Calculated properties

the reaction RuO(CH2CHCHCH2)* → RuO* + CH2CHCHCH2* on Ru(10-11); r²SCAN+rVV10//rev-vdW-DF2 (remark: the same calculation in rev-vdW-DF2 missed its lab check); forward barrier E_a,fwd, referenced to the adsorbed reactant: 0.92 eV
NH2NH* → NH2* + NH* on TaN(10-11) (ε phase, N-term.); optB88-vdW//rev-vdW-DF2 (remark: the same calculation in rev-vdW-DF2 missed its lab check); forward barrier E_a,fwd, referenced to the adsorbed reactant: 0.27 eV
the reaction SiBr2Cl2* → SiBrCl2* + Br* on Si-terminated NbSi2(10-12); optB88-vdW//rev-vdW-DF2 (remark: the same calculation in rev-vdW-DF2 missed its lab check); forward barrier E_a,fwd, referenced to the adsorbed reactant: 0.35 eV; apparent activation barrier, referenced to the gas-phase reactant: -0.23 eV
the reaction CNH2* → CNH* + H* on Al/Ni-terminated NiAl(110); optB88-vdW//rev-vdW-DF2 (remark: the same calculation in rev-vdW-DF2 missed its lab check); forward barrier E_a,fwd, referenced to the adsorbed reactant: 1.28 eV
CHCCCHCHC* dissociation into CCHCHC* and CHC* on Ir(211); r²SCAN+rVV10//rev-vdW-DF2 (remark: the same calculation in rev-vdW-DF2 missed its lab check); forward barrier E_a,fwd, referenced to the adsorbed reactant: 1.09 eV
the reaction Al(CH3CH(CH2)CH3)2(Me-amd)* → Al(CH3CH(CH2)CH3)2* + Me-amd* on Al-terminated θ-CuAl2(001), Me-amd: N,N'-dimethylacetamidinate; RPBE//rev-vdW-DF2 (remark: the path may rise further; only an estimate, as no saddle converged; the reactant is unbound in this method, so this means little); forward barrier E_a,fwd, referenced to the adsorbed reactant: 1.05 eV
reaction Ru(dmbd)* → Ru* + dmbd* on Ru/Si-terminated CsCl-type RuSi(110), dmbd: 2,3-dimethylbutadiene; RPBE//rev-vdW-DF2 (remark: the barrier may be too low, as DFT didn't follow the whole path; DFT didn't follow the whole path; the saddle is mainly another motion than the bond's breaking); forward barrier E_a,fwd, referenced to the adsorbed reactant: 2.24 eV
*SiI2CH3 → *CH3 + *SiI2 on the Si-terminated (112) facet of tetragonal-phase WSi2; r²SCAN+rVV10//rev-vdW-DF2 (remark: the same calculation in rev-vdW-DF2 missed its lab check; only an estimate, as no saddle converged); forward barrier E_a,fwd, referenced to the adsorbed reactant: 1.06 eV
loss of one H atom from adsorbed SiH4 to the Rh(111) surface, leaving SiH3* and H*, at a silicon precoverage of 9.9 atoms per nm², 1.01 nm² of surface per periodic cell; optB88-vdW//rev-vdW-DF2 (remark: the same calculation in rev-vdW-DF2 missed its lab check on clean surfaces' barriers); forward barrier E_a,fwd, referenced to the adsorbed reactant: 0.41 eV; E_a of the reverse step, with the products adsorbed apart as the reference: 1.37 eV; apparent activation barrier, referenced to the gas-phase reactant: 0.13 eV
surface reaction CH3NH2* → CH3NH* + H* on the Ni-terminated δ-Ni2Si(100) surface (axes b < a < c); optB88-vdW//rev-vdW-DF2 (remark: the same calculation in rev-vdW-DF2 missed its lab check); forward barrier E_a,fwd, referenced to the adsorbed reactant: 1.43 eV; apparent activation barrier, referenced to the gas-phase reactant: -0.01 eV
CH2OH(ads) → HCHO(ads) + H(ads) on NiSi(111) with mixed Ni/Si termination; optB88-vdW//rev-vdW-DF2 (remark: the same calculation in rev-vdW-DF2 missed its lab check); forward barrier E_a,fwd, referenced to the adsorbed reactant: 0.36 eV
dissociation of SiHCl3* into SiCl3* and H* on the Si-terminated HfSi(210) surface (lattice parameters b < c < a); RPBE//rev-vdW-DF2 (remark: it probably has a faster way to split); forward barrier E_a,fwd, referenced to the adsorbed reactant: 0.01 eV; apparent activation barrier, referenced to the gas-phase reactant: -0.51 eV
CH2* → CH* + H* step on the Si-terminated PtSi(011) slab (axes b < a < c); rev-vdW-DF2 (remark: this method missed its lab check); forward barrier E_a,fwd, referenced to the adsorbed reactant: 1.82 eV
*MoOI → *MoI + *O on t-MoSi2(112) (tetragonal phase, Si-terminated); rev-vdW-DF2 (remark: this method missed its lab check); forward barrier E_a,fwd, referenced to the adsorbed reactant: 0.98 eV
decomposition of surface-bound CHCHCH to surface-bound C2H2 and CH on silicon-terminated CoSi2(111); r²SCAN+rVV10//rev-vdW-DF2 (remark: the same calculation in rev-vdW-DF2 missed its lab check); forward barrier E_a,fwd, referenced to the adsorbed reactant: 1.36 eV
reaction Mo(C6H6)2* → Mo(cyclo[CCHCHCHCHCH])(C6H6)* + H* on Mo(110) precovered with 11.4 O per nm², 1.75 nm² of surface per periodic cell; r²SCAN+rVV10//rev-vdW-DF2 (remark: the same calculation in rev-vdW-DF2 missed its lab check on clean surfaces' barriers; includes a transfer of charge that depends on the cell, and is probably overstated; the layer has a lower arrangement that the search missed; the barrier may be too high, as the path starts above the reactants' lowest state; the layer rearranges into a higher form than its reference, and a lower one may exist); forward barrier E_a,fwd, referenced to the adsorbed reactant: 1.24 eV